Computed values

Crystal	Symmetry	Method	Result
InPd2Pt	P4/mmm	DFT (r2SCAN)	incompressibility 181 GPa
MgLuNO	P4/mmm	DFT (r2SCAN)	lowest Γ-point phonon frequency excluding acoustic modes (imaginary reported as negative) 130.7 cm⁻¹